Relaxed structures from a DFT study of B on Si's site next to S on C's site in SiC (P63mc); 4H polytype

They can include metastable forms, forms that only their symmetry keeps from distorting, and reference structures, such as a clean host or a free molecule. Many lattices were held, and may come from another functional. Learned potentials proposed many of the starting structures, and made any amorphous part.

A supercell with the defect (1 B, 47 C, 1 S and 47 Si atoms, net moment 1 μB), relaxed in r2SCAN:
96
Lattice="9.2337 5.3311 0 -9.2337 5.3311 0 0 5.3311 10.0772" pbc="T T T"
Si 1.543 2.669 0.005
Si -6.133 5.319 0.004
Si 3.059 5.321 0.006
Si -3.078 5.352 0.002
Si 0.005 5.351 0
Si -4.633 7.985 0.002
Si -1.539 7.992 0.003
Si 1.561 7.985 0.001
Si 4.614 7.999 0.005
Si -1.535 2.926 0.089
Si 5.936 5.197 0.091
Si 0.212 10.538 0.088
C -1.539 2.67 1.915
C 1.538 2.664 1.893
C -6.149 5.33 1.893
C -3.08 5.335 1.888
C 0.003 5.336 1.887
C 3.072 5.33 1.893
C 6.15 5.325 1.919
C -4.622 7.991 1.89
C -1.539 7.995 1.888
C 1.544 7.992 1.889
C 4.619 7.995 1.893
C 0.008 10.655 1.916
Si 0.006 1.773 2.529
Si -4.608 4.448 2.525
Si 1.537 4.449 2.525
Si 4.597 4.43 2.528
Si -1.538 4.464 2.521
Si -6.153 7.1 2.528
Si -3.083 7.104 2.519
Si 0.008 7.106 2.522
Si 3.078 7.099 2.525
Si 6.153 7.107 2.533
Si -1.535 9.765 2.529
Si 1.561 9.761 2.53
C -1.534 4.441 4.405
C 1.537 4.441 4.419
C -6.156 7.104 4.418
C -3.076 7.107 4.404
C 0.005 7.107 4.405
C 3.085 7.104 4.417
C 6.159 7.102 4.418
C -4.619 9.767 4.419
C -1.534 9.764 4.418
C 1.55 9.767 4.42
C 4.627 9.772 4.419
C 0.004 12.433 4.416
Si -3.065 5.336 5.038
Si -0.006 5.336 5.039
Si 3.076 5.329 5.041
Si -7.694 7.997 5.041
Si -4.614 7.991 5.036
Si -1.536 7.982 5.039
Si 1.543 7.991 5.036
Si 4.622 7.997 5.041
Si 7.698 7.997 5.033
Si -3.075 10.655 5.039
Si 0.004 10.655 5.038
Si 3.087 10.66 5.042
C -2.978 5.387 6.923
C -0.097 5.387 6.925
C -1.537 7.881 6.924
C -4.619 7.996 6.925
C 1.545 7.995 6.925
C 4.631 8.009 6.928
C -3.072 10.642 6.926
C -0.003 10.642 6.926
C -6.173 10.665 6.928
C 3.097 10.665 6.929
C -1.537 13.323 6.922
C 1.528 13.34 6.928
B -1.539 6.222 7.248
Si 1.499 6.222 7.541
Si -3.06 8.847 7.538
Si -0.016 8.847 7.537
Si 6.18 8.919 7.537
Si 4.659 11.553 7.541
Si -0.022 14.251 7.538
Si -6.157 8.886 7.553
Si 3.081 8.886 7.555
Si -1.538 11.548 7.552
Si -4.617 11.551 7.554
Si 1.54 11.551 7.554
S -1.545 6.225 9.339
C 1.566 6.225 9.449
C -6.148 8.882 9.449
C -3.097 8.906 9.445
C 0.023 8.908 9.443
C 3.071 8.882 9.45
C 6.147 8.856 9.443
C -4.618 11.552 9.45
C -1.538 11.559 9.448
C 1.539 11.554 9.449
C 4.591 11.557 9.449
C 0.009 14.191 9.446

A supercell with the defect (1 B, 47 C, 1 S and 47 Si atoms, net moment 1 μB), relaxed in HSE06:
96
Lattice="9.2337 5.3311 0 -9.2337 5.3311 0 0 5.3311 10.0772" pbc="T T T"
Si 1.543 2.669 0.006
Si -6.133 5.319 0.003
Si 3.058 5.321 0.005
Si -3.079 5.353 0.001
Si 0.005 5.352 0
Si -4.633 7.984 0.001
Si -1.539 7.992 0.002
Si 1.561 7.985 0
Si 4.614 8 0.006
Si -1.534 2.924 0.088
Si 5.938 5.197 0.091
Si 0.212 10.538 0.088
C -1.539 2.67 1.914
C 1.538 2.665 1.894
C -6.15 5.33 1.893
C -3.08 5.335 1.887
C 0.003 5.336 1.887
C 3.072 5.33 1.893
C 6.15 5.325 1.918
C -4.622 7.992 1.89
C -1.539 7.994 1.888
C 1.544 7.993 1.889
C 4.619 7.995 1.894
C 0.008 10.655 1.917
Si 0.006 1.774 2.529
Si -4.608 4.449 2.524
Si 1.537 4.449 2.524
Si 4.596 4.43 2.529
Si -1.538 4.464 2.522
Si -6.153 7.1 2.528
Si -3.083 7.104 2.518
Si 0.008 7.106 2.521
Si 3.078 7.1 2.524
Si 6.153 7.107 2.533
Si -1.535 9.764 2.529
Si 1.561 9.762 2.53
C -1.534 4.441 4.406
C 1.536 4.441 4.419
C -6.156 7.104 4.419
C -3.077 7.107 4.404
C 0.006 7.107 4.405
C 3.085 7.104 4.417
C 6.159 7.102 4.418
C -4.619 9.767 4.42
C -1.534 9.763 4.418
C 1.55 9.767 4.42
C 4.628 9.772 4.419
C 0.004 12.432 4.416
Si -3.065 5.336 5.038
Si -0.006 5.337 5.04
Si 3.075 5.329 5.04
Si -7.694 7.997 5.04
Si -4.614 7.991 5.036
Si -1.536 7.981 5.039
Si 1.543 7.991 5.036
Si 4.622 7.997 5.04
Si 7.699 7.997 5.033
Si -3.075 10.654 5.039
Si 0.004 10.655 5.038
Si 3.087 10.66 5.041
C -2.975 5.389 6.925
C -0.1 5.389 6.927
C -1.537 7.878 6.926
C -4.619 7.996 6.925
C 1.545 7.996 6.925
C 4.632 8.009 6.928
C -3.072 10.642 6.927
C -0.003 10.642 6.926
C -6.173 10.665 6.928
C 3.098 10.665 6.929
C -1.537 13.323 6.922
C 1.527 13.341 6.928
B -1.539 6.221 7.249
Si 1.498 6.222 7.541
Si -3.059 8.846 7.538
Si -0.016 8.846 7.537
Si 6.18 8.92 7.537
Si 4.66 11.553 7.541
Si -0.023 14.251 7.538
Si -6.157 8.886 7.553
Si 3.081 8.886 7.554
Si -1.538 11.548 7.552
Si -4.617 11.551 7.554
Si 1.54 11.551 7.554
S -1.544 6.224 9.334
C 1.566 6.225 9.45
C -6.148 8.883 9.449
C -3.096 8.906 9.445
C 0.022 8.909 9.443
C 3.072 8.883 9.45
C 6.147 8.856 9.444
C -4.619 11.552 9.449
C -1.538 11.558 9.448
C 1.539 11.554 9.449
C 4.591 11.556 9.45
C 0.009 14.191 9.446

A supercell with the defect (1 B, 47 C, 1 S and 47 Si atoms, net moment 1 μB), relaxed in PBEsol:
96
Lattice="9.2337 5.3311 0 -9.2337 5.3311 0 0 5.3311 10.0772" pbc="T T T"
Si 1.543 2.67 0.006
Si -6.133 5.319 0.003
Si 3.058 5.322 0.005
Si -3.08 5.353 0.001
Si 0.006 5.352 -0.001
Si -4.633 7.984 0.001
Si -1.539 7.992 0.003
Si 1.56 7.986 0
Si 4.614 8 0.006
Si -1.534 2.922 0.086
Si 5.939 5.198 0.09
Si 0.212 10.538 0.088
C -1.54 2.668 1.915
C 1.538 2.665 1.894
C -6.15 5.33 1.893
C -3.08 5.334 1.887
C 0.002 5.335 1.886
C 3.072 5.33 1.893
C 6.151 5.326 1.92
C -4.622 7.993 1.889
C -1.539 7.994 1.888
C 1.543 7.993 1.889
C 4.618 7.996 1.894
C 0.006 10.656 1.918
Si 0.007 1.774 2.529
Si -4.608 4.448 2.525
Si 1.537 4.449 2.524
Si 4.596 4.431 2.53
Si -1.538 4.464 2.523
Si -6.153 7.101 2.528
Si -3.083 7.104 2.518
Si 0.007 7.106 2.521
Si 3.078 7.1 2.524
Si 6.152 7.107 2.533
Si -1.535 9.763 2.53
Si 1.561 9.762 2.53
C -1.533 4.441 4.407
C 1.537 4.441 4.419
C -6.155 7.104 4.418
C -3.076 7.107 4.404
C 0.006 7.107 4.406
C 3.085 7.104 4.417
C 6.16 7.102 4.419
C -4.618 9.768 4.42
C -1.534 9.763 4.42
C 1.551 9.768 4.42
C 4.629 9.772 4.419
C 0.005 12.432 4.416
Si -3.064 5.337 5.04
Si -0.006 5.337 5.042
Si 3.076 5.329 5.04
Si -7.693 7.997 5.04
Si -4.613 7.991 5.036
Si -1.536 7.981 5.042
Si 1.543 7.991 5.036
Si 4.622 7.997 5.041
Si 7.699 7.997 5.033
Si -3.075 10.654 5.039
Si 0.005 10.655 5.038
Si 3.088 10.66 5.041
C -2.97 5.391 6.928
C -0.105 5.392 6.931
C -1.537 7.872 6.93
C -4.619 7.996 6.926
C 1.545 7.996 6.925
C 4.632 8.01 6.928
C -3.072 10.641 6.927
C -0.003 10.64 6.926
C -6.174 10.665 6.928
C 3.098 10.666 6.929
C -1.537 13.323 6.922
C 1.526 13.341 6.928
B -1.539 6.222 7.256
Si 1.497 6.221 7.54
Si -3.058 8.845 7.538
Si -0.018 8.845 7.536
Si 6.18 8.922 7.536
Si 4.661 11.552 7.54
Si -0.023 14.254 7.537
Si -6.157 8.886 7.553
Si 3.081 8.886 7.554
Si -1.538 11.547 7.552
Si -4.617 11.551 7.553
Si 1.54 11.551 7.553
S -1.544 6.224 9.32
C 1.567 6.227 9.448
C -6.149 8.883 9.448
C -3.098 8.907 9.444
C 0.024 8.909 9.442
C 3.072 8.883 9.449
C 6.147 8.854 9.442
C -4.619 11.553 9.448
C -1.538 11.557 9.447
C 1.539 11.554 9.448
C 4.59 11.558 9.448
C 0.008 14.189 9.443

A supercell with the defect (1 B, 47 C, 1 S and 47 Si atoms, net moment 1 μB), relaxed in RPBE:
96
Lattice="9.2337 5.3311 0 -9.2337 5.3311 0 0 5.3311 10.0772" pbc="T T T"
Si 1.543 2.67 0.005
Si -6.134 5.319 0.003
Si 3.059 5.321 0.005
Si -3.079 5.352 0.001
Si 0.005 5.351 -0.001
Si -4.633 7.985 0.001
Si -1.539 7.992 0.002
Si 1.56 7.986 0
Si 4.613 8 0.005
Si -1.535 2.925 0.087
Si 5.936 5.197 0.091
Si 0.215 10.536 0.089
C -1.539 2.667 1.916
C 1.538 2.665 1.894
C -6.149 5.33 1.893
C -3.08 5.334 1.887
C 0.003 5.335 1.887
C 3.072 5.33 1.893
C 6.152 5.326 1.92
C -4.622 7.992 1.89
C -1.539 7.994 1.888
C 1.543 7.992 1.889
C 4.619 7.996 1.894
C 0.006 10.656 1.919
Si 0.007 1.774 2.53
Si -4.608 4.449 2.525
Si 1.537 4.449 2.525
Si 4.597 4.431 2.528
Si -1.538 4.463 2.521
Si -6.153 7.101 2.528
Si -3.083 7.104 2.519
Si 0.008 7.106 2.522
Si 3.077 7.1 2.525
Si 6.152 7.107 2.534
Si -1.535 9.763 2.53
Si 1.561 9.762 2.529
C -1.534 4.441 4.406
C 1.536 4.441 4.419
C -6.156 7.104 4.418
C -3.076 7.107 4.404
C 0.005 7.107 4.406
C 3.085 7.104 4.417
C 6.159 7.102 4.419
C -4.619 9.768 4.419
C -1.534 9.763 4.42
C 1.55 9.768 4.419
C 4.628 9.772 4.419
C 0.004 12.433 4.417
Si -3.065 5.336 5.04
Si -0.006 5.336 5.042
Si 3.076 5.329 5.04
Si -7.694 7.997 5.041
Si -4.614 7.991 5.036
Si -1.536 7.981 5.042
Si 1.543 7.991 5.035
Si 4.622 7.997 5.041
Si 7.699 7.997 5.033
Si -3.075 10.655 5.039
Si 0.005 10.655 5.038
Si 3.087 10.66 5.041
C -2.972 5.39 6.928
C -0.103 5.391 6.93
C -1.537 7.874 6.93
C -4.619 7.996 6.925
C 1.545 7.996 6.925
C 4.632 8.009 6.928
C -3.073 10.642 6.927
C -0.003 10.641 6.926
C -6.174 10.665 6.928
C 3.098 10.666 6.929
C -1.537 13.323 6.922
C 1.526 13.341 6.928
B -1.539 6.222 7.257
Si 1.498 6.221 7.54
Si -3.058 8.846 7.537
Si -0.018 8.846 7.536
Si 6.18 8.921 7.536
Si 4.66 11.552 7.54
Si -0.022 14.253 7.537
Si -6.157 8.886 7.553
Si 3.081 8.886 7.554
Si -1.538 11.548 7.551
Si -4.617 11.551 7.554
Si 1.54 11.551 7.554
S -1.544 6.224 9.327
C 1.567 6.228 9.447
C -6.149 8.883 9.448
C -3.099 8.906 9.442
C 0.025 8.908 9.441
C 3.072 8.883 9.449
C 6.149 8.854 9.441
C -4.619 11.553 9.448
C -1.538 11.558 9.447
C 1.539 11.554 9.448
C 4.59 11.559 9.447
C 0.008 14.189 9.443
